Simulation summary

tetragonal ThNi4Be5Si4 [I4/mcm]
functional: DFT (r2SCAN)
volumetric mass density: 6.46 g/cm3
cohesive energy E_c: 4.94 eV per atom
N(E_F): 0.261 per eV per atom

orthorhombic sodium manganese trifluoride (NaMnF3) [Cmcm]
functional: r2SCAN+U
volumetric mass density: 3.65 g/cm3
energy relative to the most stable decomposition products: 19 meV atom⁻¹
expt.: NaMnF3 (Pnma): density 3.492 g/cm³ (X-ray density)

trigonal TlFeMo2O8 [P-3m1]
functional: r2SCAN+U
volumetric mass density: 4.65 g/cm3
energy relative to the most stable decomposition products: 8 meV atom⁻¹

RaTe2 [I4/mcm]
functional: r2SCAN+rVV10
volumetric mass density: 6.45 g/cm3
energy relative to the most stable decomposition products: 9 meV atom⁻¹
cohesive energy E_c: 3.58 eV per atom

tetragonal Mn4PdZn [P4/mmm]
functional: DFT (r2SCAN)
volumetric mass density: 7.48 g/cm3
energy relative to the most stable decomposition products: -35 meV atom⁻¹
cohesive energy E_c: 3.33 eV per atom
N(E_F): 0.28 per eV per atom

SrSiO3 [P-1]
functional: DFT (r2SCAN)
volumetric mass density: 3.84 g/cm3
energy relative to the most stable decomposition products: 16 meV atom⁻¹
cohesive energy E_c: 6.25 eV per atom
expt.: SrSiO3 (hexagonal SrSiO3): density 3.65 g/cm³ (single crystal)

tetragonal Lu2MnPt2 [P4/mbm]
functional: DFT (r2SCAN)
volumetric mass density: 13.07 g/cm3
energy relative to the most stable decomposition products: 64 meV atom⁻¹
cohesive energy E_c: 5.69 eV per atom
N(E_F): 0.51 per eV per atom

SbSBr [Pnma]
functional: optB86b-vdW
volumetric mass density: 4.86 g/cm3
energy relative to the most stable decomposition products: -47 meV atom⁻¹
expt.: density 4.94 g/cm³ (298 K, X-ray)

trigonal YCuZn3Te5 [P3m1]
functional: DFT (r2SCAN)
volumetric mass density: 5.76 g/cm3
energy relative to the most stable decomposition products: 16 meV atom⁻¹
cohesive energy E_c: 3.14 eV per atom

tetragonal BaAg2O4 [I4_1/a]
functional: DFT (r2SCAN)
volumetric mass density: 6.55 g/cm3
energy relative to the most stable decomposition products: -90 meV atom⁻¹
cohesive energy E_c: 3.81 eV per atom

CaEu2SnS4 [Cmmm]
functional: DFT (r2SCAN)
volumetric mass density: 4.91 g/cm3
energy relative to the most stable decomposition products: 55 meV atom⁻¹
cohesive energy E_c: 4.60 eV per atom

tetragonal CdBi2 [I4_122]
functional: DFT (r2SCAN)
volumetric mass density: 8.39 g/cm3
cohesive energy E_c: 1.84 eV per atom
N(E_F): 0.07 per eV per atom

monoclinic Ag2HgS2 [P2_1/c]
functional: DFT (r2SCAN)
volumetric mass density: 6.67 g/cm3
energy relative to the most stable decomposition products: 30 meV atom⁻¹
cohesive energy E_c: 2.56 eV per atom
expt.: density 7.846 g/cm³ (imiterite, calculated from cell, X-ray)

monoclinic Cs3Mn2F9 [C2]
functional: r2SCAN+U+rVV10
volumetric mass density: 4.67 g/cm3
energy relative to the most stable decomposition products: 41 meV atom⁻¹

monoclinic silver metavanadate (AgVO3) [C2]
functional: DFT (PBE)
volumetric mass density: 2.58 g/cm3
energy relative to the most stable decomposition products: 29 meV atom⁻¹
cohesive energy E_c: 5.12 eV per atom
expt.: AgVO3 (orthorhombic): density 5200 kg/m³

KCrVO6 [P-1]
functional: r2SCAN+rVV10
volumetric mass density: 3.23 g/cm3
energy relative to the most stable decomposition products: 42 meV atom⁻¹
cohesive energy E_c: 5.15 eV per atom

orthorhombic NdMg2Pt3Ga3 [Amm2]
functional: DFT (r2SCAN)
volumetric mass density: 9.97 g/cm3
energy relative to the most stable decomposition products: 69 meV atom⁻¹
N(E_F): 0.35 per eV per atom

trigonal BaCd2Sb2 [P-3m1]
functional: DFT (r2SCAN)
volumetric mass density: 6.14 g/cm3
energy relative to the most stable decomposition products: -64 meV atom⁻¹
cohesive energy E_c: 2.55 eV per atom

tetragonal beryllium carbonate (BeCO3) [P4_2/mbc]
functional: DFT (r2SCAN)
volumetric mass density: 2.23 g/cm3
energy relative to the most stable decomposition products: 12 meV atom⁻¹
cohesive energy E_c: 6.04 eV per atom

cubic Cs2ZrMo(CN)6 [Fm-3m]
functional: DFT (r2SCAN)
volumetric mass density: 3.16 g/cm3
cohesive energy E_c: 5.86 eV per atom

rhombohedral PdCrS2 [R-3m]
functional: DFT (r2SCAN)
volumetric mass density: 5.28 g/cm3
energy relative to the most stable decomposition products: 132 meV atom⁻¹
cohesive energy E_c: 4.02 eV per atom
N(E_F): 0.48 per eV per atom

monoclinic LiCrCl2F [C2/c]
functional: r2SCAN+U
volumetric mass density: 2.71 g/cm3
energy relative to the most stable decomposition products: 102 meV atom⁻¹

rhombohedral K2Cu3P2 [R-3m]
functional: DFT (r2SCAN)
volumetric mass density: 3.00 g/cm3
energy relative to the most stable decomposition products: 129 meV atom⁻¹
cohesive energy E_c: 3.12 eV per atom
N(E_F): 0.71 per eV per atom

Ti5BSb3 [P63/mcm]
functional: DFT (r2SCAN)
volumetric mass density: 6.76 g/cm3
cohesive energy E_c: 4.81 eV per atom
N(E_F): 0.37 per eV per atom